hexagonal Ti3Au2In3 in P-62m, hexagonal was studied in r²SCAN, where its average Bader charge of Ti equals 1.29 e, its average Bader charge of Au equals -1.50 e and its average Bader charge of In equals -0.29 e.